Q: What does HSE06 with spin-orbit coupling give for AuGaTe₂ (No. 122)?
A: The Rashba parameter at the conduction band minimum (HSE06) is 1.69 eV Å, the HSE06 single-axis weight of the spin polarisation at the bottom of the conduction band is 50 %, the overall uniaxial spin fraction at the conduction band minimum in HSE06 is 50 %, the ΔE_valley (VBM, HSE06) is 0.000 meV and the difference between the minimum direct gap and the fundamental gap (HSE06+SOC) is 0.00 eV.

Q: What does HSE06 with spin-orbit coupling give for HfIBr2 (Amm2)?
A: The Rashba parameter at the conduction band minimum (HSE06) is 0.12 eV Å, the HSE06 single-axis weight of the spin polarisation at the bottom of the conduction band is 59 %, the overall uniaxial spin fraction at the conduction band minimum in HSE06 is 59 %, the ΔE_valley (VBM, HSE06) is 0.000 meV and the difference between the minimum direct gap and the fundamental gap (HSE06+SOC) is 0.07 eV.

Task: estimate the HSE06 with spin-orbit coupling result for Cd₄SiSe₆ (No. 9).
Answer: Rashba parameter at the conduction band minimum (HSE06) 0.02 eV Å, ΔE_valley (VBM, HSE06) 0.000 meV and difference between the minimum direct gap and the fundamental gap (HSE06+SOC) 0.00 eV

Task: estimate the HSE06 with spin-orbit coupling result for Ba₃Bi₂TeO₉ (No. 5).
Answer: Rashba parameter at the conduction band minimum (HSE06) 0.16 eV Å, HSE06 single-axis weight of the spin polarisation at the bottom of the conduction band 90 %, overall uniaxial spin fraction at the conduction band minimum in HSE06 90 %, ΔE_valley (VBM, HSE06) 0.000 meV and difference between the minimum direct gap and the fundamental gap (HSE06+SOC) 0.04 eV